Computed values

PH2* → PH* + H* on the Si-terminated NiSi2(111) surface by optB88-vdW//rev-vdW-DF2 (remark: the same calculation in rev-vdW-DF2 missed its lab check) -> activation barrier relative to the adsorbed reactant 0.86 eV
Cl2 adsorbed on α-cristobalite SiO2(101) with 2.4 × 10¹⁴ OSiMe3 and 2.4 × 10¹⁴ OH per cm², non-dissociative adsorption, θ = 0.61 nm⁻² by r2SCAN+rVV10 (remark: distant slab atoms move, so it may depend on the cell's size; one of several forms of this termination; at best metastable, as a reacted form is lower in r2SCAN+rVV10) -> shortest nonbonded Cl···O distance between adsorbate Cl and surface O 2.66 Å, largest Cl-Cl bond length change upon adsorption 0.018 Å
gas-phase reaction AlH2Cl → AlH + HCl by r2SCAN+rVV10//PBE0-D3(BJ) (remark: the same calculation in ωB97M-V missed its lab check on main-group barriers; the saddle lies below the separated products) -> Eyring activation enthalpy at 298 K (single step) 282.6 kJ/mol
reaction Al(CH3CH(CH2)CH3)(Me-amd)* → Al(CH3CH(CH2)CH3)* + Me-amd* on Al-terminated RuAl(100), Me-amd: N,N'-dimethylacetamidinate by RPBE//rev-vdW-DF2 (remark: this method puts whole depositions too far uphill) -> ΔE of reaction with adsorbates at infinite separation 0.09 eV
the reactant complex of the gas-phase protolysis TaF5 + CH3CH(CH3)OH → Ta(CH3CH(CH3)O)F4 + HF, singlet by r2SCAN-D4//ωB97X-D3(BJ) (remark: not checked against measurements) -> enthalpy relative to the separated reactants at 298 K -111.5 kJ/mol
gas-phase reaction Hf(MeCp)2Me(OMe) → Hf(MeCp)2(OMe) + Me by a collision-limit estimate on PBE0-D3(BJ) (remark: not checked against measurements) -> log10 of the upper limit to the high-pressure-limit rate constant (s⁻¹) at 200 °C -10.3, log10 of the upper limit to the high-pressure-limit rate constant (s⁻¹) at 300 °C -5.3, log10 of the upper limit to the high-pressure-limit rate constant (s⁻¹) at 400 °C -1.8
amorphous HfO2 with 6.7 OH per nm², reaction [C4H4N]* + HfCp(NMe2)3 → NMe2* + [C4H4N]Hf(C5H5)(NMe2)2 (HfCp(NMe2)3 = (cyclopentadienyl)tris(dimethylamido)hafnium) at a full inhibitor layer of pyrrole (bound by pyrrole + OH* → C4H4N* + H2O; 3.3 per nm²), 1.19 nm² cell, gas at 10 Pa by transition-state theory on optB88-vdW//r2SCAN+rVV10 (remark: not checked against measurements; an unconfirmed saddle; one patch of a glass that a learned potential made; with estimated vibrations) -> log10(net TOF / s⁻¹) at 150 °C, without competing reactions -8.2, log10(net TOF / s⁻¹) at 250 °C, without competing reactions -7.7, log10(net TOF / s⁻¹) at 350 °C, without competing reactions -7.4
tetragonal ZrO2:In,Ta (P42/nmc, 12.5% In and 12.5% Ta relative to all cations), cell and ions relaxed to zero stress, single Zr24In4Ta4O64 SQS cell by HSE06 hybrid DFT (remark: the same calculation in r2SCAN+rVV10 missed its lab check; the tetragonal cell is distorted, and is tetragonal only on average) -> one third of the trace of the static dielectric tensor at fixed strain 47.9, lowest principal clamped static permittivity ε^S 18.4, intermediate principal static dielectric constant at constant strain 52.3, largest principal low-frequency dielectric constant, clamped (fixed strain) 72.9
isolated neutral H–He atom pair, lowest state found, E(AB) − E(A) − E(B) by scalar-relativistic MP2 (remark: not checked against measurements) -> energy relative to the separated atoms at R = 0.05 Å 468.7 eV, energy relative to the separated atoms at R = 0.07 Å 306.8 eV, energy relative to the separated atoms at R = 0.1 Å 188.0 eV, energy relative to the separated atoms at R = 0.125 Å 134.5 eV, energy relative to the separated atoms at R = 0.15 Å 100.2 eV, energy relative to the separated atoms at R = 0.2 Å 60.34 eV
the reaction Ni(acac)* → Ni* + acac* on Ni/Si-terminated NiSi(111), acac: acetylacetonate by rev-vdW-DF2 (remark: the barrier may be far too high, as the path may not begin at the reactant's lowest pose) -> Ni-O separation at the saddle point for the dissociating bond 3.15 Å, magnitude of the TS imaginary frequency with the slab atoms held fixed 56 cm^-1, transition-state net Bader charge of the adsorbate -1.17 e, zero-point energy contribution to the forward activation barrier 0.01 eV
4H-SiC [P63mc], O on C's site next to O on C's site, 4H polytype, charge 0, C1 symmetry, atom: the defect's O with the shorter distance to its nearest Si, with 2 Si as neighbours by r2SCAN meta-GGA -> maximum eigenvalue of the atom's 3×3 on-site Hessian block (all other atoms frozen) 39.1 eV/Å², second-largest eigenvalue of the single-atom Hessian (all other atoms frozen) 13.5 eV/Å², on-site force constant along the softest direction (all other atoms fixed) 5.42 eV/Å²
the reaction HF* → F* + H* on Mo(110) precovered with 10.7 F per nm², 1.12 nm² cell by rev-vdW-DF2 (remark: the layer has a lower arrangement that the search missed; the layer rearranges into a higher form than its reference, and a lower one may exist) -> F-H separation at the saddle point for the dissociating bond 1.17 Å, magnitude of the TS imaginary frequency with the slab atoms held fixed 906 cm^-1, transition-state net Bader charge of the adsorbate -0.39 e, zero-point energy contribution to the forward activation barrier -0.16 eV
InGaZnO4 (space group R3m) with 6.25% W substitution on the In sublattice (7.7×10²⁰ cm⁻³), crystal with Ga and Zn in separate layers, periodic array of neutral dopants, at the undoped r2SCAN lattice, site symmetry 3m by r2SCAN meta-GGA (remark: not checked against measurements) -> average relative change in lattice parameter for an unconstrained cell 0.027 %, lattice strain Δc/c₀ at zero stress -0.027 %, relative linear expansion perpendicular to c expected on cell optimization 0.054 %, dopant-induced linear strain normalized to dopant density 0.35 Å³, theoretical lattice-strain contribution to the doping-induced band gap change -0.002 eV
bare W(110) slab, reaction [C5H7O2]* + Mo(C6H6)2 → [C5H7O2]Mo(C6H6)* + C6H6 at a full inhibitor layer of acetylacetone (enol) (bound by Hacac → C5H7O2* + ½ H2; 2.7 per nm²), cell footprint 1.48 nm² by optB88-vdW//r2SCAN+rVV10 (remark: not checked against measurements; a structure isn't fully relaxed; from a constrained structure, not a true saddle) -> saddle-point energy relative to the isolated reactants 1.39 eV
chlorine-terminated germanium (111) with one Ge-Cl bond per top-layer atom, etch step (*Ge)3GeCl + MeOH(g) → (*Ge)3Ge(OCH3) + HCl(g) (MeOH replacing Cl), computational cell spanning 1.25 nm² in the surface plane by HSE06-D3(BJ)//r2SCAN+rVV10 (remark: its k-points omit Γ, so the gap may be too wide) -> theoretical thin-slab energy gap before the reaction step, taking surface states into account 1.72 eV, highest occupied level of the slab relative to the vacuum level before reaction -6.53 eV, slab conduction band minimum (CBM) including surface states, relative to vacuum, before reaction -4.81 eV, theoretical thin-slab energy gap at the reaction saddle point, taking surface states into account 1.69 eV, theoretical HOMO–LUMO gap of the thin slab after the step (including surface states, any gaseous product removed) 1.73 eV, vacuum-aligned highest occupied level of the product slab, free of gaseous products -6.30 eV
amorphous TiO2 with 4.1 OH per nm², reaction O-H* + MoO2Cl2 → O-MoO2Cl* + HCl at a full inhibitor layer of ethanol (bound by EtOH + OH* → C2H5O* + H2O; 4.1 per nm²), less one molecule per cell,, 1.46 nm² cell, gas at 10 Pa by transition-state theory on rev-vdW-DF2//r2SCAN+rVV10 (remark: not checked against measurements; from a constrained structure, not a true saddle; one patch of a glass that a learned potential made; the products lie above the transition state; with estimated vibrations) -> log10(net TOF / s⁻¹) at 250 °C, without competing reactions -1.0, log10(net TOF / s⁻¹) at 400 °C, without competing reactions -0.5, log10(net TOF / s⁻¹) at 550 °C, without competing reactions -0.4
AlN [No. 186], basal 90° Shockley partial, b = 1/3⟨1-100⟩, line direction ⟨11-20⟩, slip plane (0001), lowest-energy core structure found, dislocation dipole array with core separation 14 Å by HSE06 on r2SCAN geometries (remark: this method missed its lab check) -> E_HOMO − E_VBM(bulk) over both dislocation cores, with bulk Eg = 5.59 eV 1.48 eV, lowest unoccupied level relative to the bulk VBM (over both cores, bulk band gap 5.59 eV) 3.32 eV
polar orthorhombic (Pca21) Hf0.5Zr0.5O2 with Y on 6.25% of the cation sites and compensating vacancies on 1.56% of the O sites, clamped to the polar phase's (111) plane at 0% biaxial strain, in its own lowest orientation, one quasi-random Hf15Zr15Y2O63 cell by r2SCAN meta-GGA (remark: not checked against measurements) -> min(apc, bpc, cpc) 5.069 Å, second-longest pseudocubic lattice parameter 5.113 Å, longest edge of the pseudocubic cell 5.271 Å
elementary step SiH3OCH(CH2N(CH3)2)(CH3)* → SiH3* + dmap* over Ni(111), dmap: 1-dimethylamino-2-propoxide by harmonic transition-state theory on RPBE//rev-vdW-DF2 (remark: the path may rise further; it probably has a faster way to split; only an estimate, as no saddle converged; further bonds break past the saddle; the reactant is unbound in this method, so this means little) -> log10(kf/s⁻¹) at 200 °C 10.8, log10(kf/s⁻¹) at 300 °C 11.0, log10(kf/s⁻¹) at 400 °C 11.2
a-InGaZnO4 (cooling rate 3 K/ps), O atom (neighbours Ga at 1.84 Å (which has 4 O), In at 2.04 Å (4 O), Zn at 2.05 Å (4 O); 2.81 Å from the defect) at an O vacancy (charge +1; the missing O was bonded to 3 In; nearest metals In at 2.1 Å, In at 2.2 Å, In at 2.3 Å, Zn at 2.9 Å and Ga at 3.4 Å) by HSE06 on r2SCAN geometries (remark: not checked against measurements; a learned potential made the glass; this form is never the stable one in HSE06) -> ¹⁷O Fermi contact term -54.2 MHz, principal ¹⁷O hyperfine coupling constant of smallest magnitude -44.8 MHz, intermediate-magnitude ¹⁷O A-tensor principal component -45.3 MHz, largest-magnitude ¹⁷O A-tensor principal component -72.4 MHz
hcp Ru(0001) / 3 atomic planes of Ta-terminated rock-salt TaN(111) / CsCl-type RuAl(110) junction, bottom-to-top order, 21:16:11 commensurate interface supercell (surface cells per layer), max. strain 2.7%, layer-to-layer twist of close-packed rows 11°, then 11° by r2SCAN meta-GGA (remark: an idealized interface) -> σ_Bader(Ru, bottom) -5.9 e/nm², net Bader charge per unit area of the TaN 9.6 e/nm², net areal Bader charge of the upper RuAl layer -3.7 e/nm²
In/Ta co-substituted HfO2 (monoclinic, P21/c) with cation fractions of 3.12% and 3.12%, respectively, cell and ions relaxed to zero stress, single Hf30InTaO64 SQS cell by r2SCAN meta-GGA -> one third of the trace of the static dielectric tensor at fixed strain 17.9, lowest principal clamped static permittivity ε^S 14.7, intermediate principal static dielectric constant at constant strain 18.6, largest principal low-frequency dielectric constant, clamped (fixed strain) 20.4
decomposition of SiH2Cl* into SiH2* and Cl* over Si/Ti-terminated TiSi2(131) in the C54 phase (lattice constants ordered a < b < c) by optB88-vdW//rev-vdW-DF2 (remark: the same calculation in rev-vdW-DF2 missed its lab check) -> activation barrier relative to the adsorbed reactant 0.00 eV
wurtzite GaN with Zn on 8.33% of the cation sites and O on 8.33% of the anion sites, stress-free, one quasi-random Ga44Zn4N44O4 cell, uniform polarization reversal through the layered hexagonal structure by r2SCAN+rVV10 (remark: this method missed its lab check; real films switch at far lower fields) -> ideal coercive field from the steepest point of the switching energy profile, forward 38.8 MV/cm, intrinsic coercive field from max. dE/dP along the path, backward switching 38.8 MV/cm
amorphous In-Ga-Zn-O (In:Ga:Zn = 2:2:1), O atom (bonded to 3 In and 1 Zn at 2.13 to 2.25 Å), sample 5, generated by quenching, no defect introduced by LAK on r2SCAN geometries (remark: such values missed their lab check; a learned potential made the glass) -> C_Q (e²qQ/h) of ¹⁷O 2.64 MHz
hydroxylated monoclinic ZrO2(-111) facet bearing 4.5 bridging OH groups per square nanometer, reaction O-H* + MoCl5 → O-MoCl4* + HCl, cell footprint 1.33 nm² by rev-vdW-DF2//r2SCAN+rVV10 (remark: r2SCAN+rVV10 missed its lab check on barriers; a lower path may exist; includes a rearrangement of the surface) -> Ea from the adsorbed state 1.10 eV
polar orthorhombic (Pca21) HfO2 with Yb on 12.5% of the cation sites and compensating vacancies on 3.12% of the O sites, stress-free, one quasi-random Hf28Yb4O62 cell, uniform polarization reversal through the tetragonal structure by r2SCAN+rVV10 -> average anion displacement relative to the cations 0.426 Å, mean effective charge of an anion over its switching displacement -1.99 e
the gas-phase dissociation La(SiH3)3 → La(SiH3)2 + SiH3 by PBE0-D3(BJ)//ωB97X-D3(BJ) (remark: not checked against measurements) -> bond strength (BDE, 0 K) 2.30 eV
gas-phase dissociation BMe2(O2CH)⁻ → BMe2⁻ + O2CH by ωB97M-V//ωB97X-D3(BJ) (remark: not checked against measurements; the ion is at best metastable) -> dissociation energy at 0 K 5.53 eV
an isolated pair of neutral Sb and Tl atoms, lowest electronic state found, classical scattering by the repulsive part of the potential, by centre-of-mass energy by scalar-relativistic MP2 (remark: not checked against measurements) -> transport cross-section σtr at E = 100 eV 5.85 Å², transport cross-section σtr at E = 300 eV 3.92 Å²
rutile TiO2 supercell (8 formula units) with 1 Zn and 1 W substituting for Ti atoms, lowest-energy configuration found, relaxed to zero stress, space group Cm by DD-PBE0 on r2SCAN+rVV10 geometries (remark: not checked against measurements; functionals give different space groups) -> theoretical bandgap energy 3.27 eV
amorphous Ga-Zn mixed oxide with a molar Ga-to-Zn ratio of 2:1, Ga atom (neighbours O at 1.83, 1.84 and 1.88 Å; H at 1.56 Å; nearest metal Ga at 2.96 Å; 1.56 Å from the defect) at interstitial H (charge -1; as H on metal; nearest metals Ga at 1.6 Å, Ga at 2.1 Å, Ga at 2.9 Å, Zn at 3.1 Å and Zn at 3.2 Å) by LAK ΔSCF on r2SCAN geometries (remark: not checked against measurements; a learned potential made the glass; usually not the lowest form at this charge; includes a lasting rearrangement of the glass; without the cell's charged background, about 0.2 eV higher per unit of positive charge) -> ΔEB(Ga 2p) with respect to the pristine-film Ga average -0.44 eV